Computed values

HSE06 + transition-state theory with a kT/h prefactor run on •Ge≡Ge3 defect near the SiO2/Ge(001) interface, 0.7 Å into the Ge from interface 1, total charge 0, reaction: Ge• + HF → Ge-F + H (remark: one path at one site in one model; the released atom ends up bonded, not free; an end point may not be fully relaxed; not checked against measurements) finished: log10 of the zero-point-corrected forward rate per second (at 125 °C) = -8.1, log10 of the zero-point-corrected forward rate per second (at 400 °C) = 0.7, log10 of the zero-point-corrected reverse rate per second (at 125 °C) = -0.8, log10 of the zero-point-corrected reverse rate per second (at 400 °C) = 5.1
r²SCAN + transition-state theory with a kT/h prefactor run on oxygen vacancy (V_O) close to the interface between amorphous Al2O3 and amorphous InGaZnO4, 2.0 Å into the amorphous Al2O3 from interface 1, total charge +1, reaction: H in the O vacancy → the vacancy + H on a nearby anion (remark: one path at one site in one model; not checked against measurements) finished: log10 of the zero-point-corrected forward rate per second (at 125 °C) = -15.0, log10 of the zero-point-corrected forward rate per second (at 400 °C) = -3.3
HISS + transition-state theory with a kT/h prefactor run on •Si≡Si3 defect near the SiO2/Si(001) interface, 0.7 Å into the Si from interface 2, total charge 0, reaction: Si-H → bare Si + H on a nearby anion (remark: one path at one site in one model; the same calculation in HSE06 missed its lab check) finished: log10 of the zero-point-corrected forward rate per second (at 125 °C) = -20.2, log10 of the zero-point-corrected forward rate per second (at 400 °C) = -6.4
HSE06 + transition-state theory with a kT/h prefactor run on vacant O site near the junction of Si4O5N2 with the (001) surface of Si, 0.8 Å into the amorphous Si4O5N2 from interface 1, total charge +1, reaction: among the atoms of Si-H-Si, a step that breaks Si-H and forms N-H (remark: one path at one site in one model; a more direct path may be much lower; not checked against measurements) finished: log10 of the zero-point-corrected forward rate per second (at 125 °C) = -25.5, log10 of the zero-point-corrected forward rate per second (at 400 °C) = -9.6, log10 of the zero-point-corrected reverse rate per second (at 125 °C) = -7.0, log10 of the zero-point-corrected reverse rate per second (at 400 °C) = 1.4